First-principles data

We ran DFT-HSE06 on interstitial O next to interstitial O in HfO2 (Pca21) (charge +1, spin 1/2, about C1 symmetry, nucleus: Hf with 8 O at 1.99 to 2.28 Å, 2.97 Å from the atom with the most spin) (remark: this charge is never the stable one; the electron may be partly the host's own; the isotropic part lacks core polarization) and found that its isotropic hyperfine coupling constant of ¹⁷⁷Hf is 8.47 MHz and its ¹⁷⁷Hf anisotropic hyperfine parameter b (A∥ = a + 2b) is 1.79 MHz.